formula; case; theory; interatomic distance d_N–O from the defect N, averaged over 2 adjacent O atoms [angstrom]
cassiterite (SnO2); nitrogen–zinc complex (N_O–Zn_Sn), charge state +2, C1 symmetry; RPBE at r2SCAN's lattice; 1.379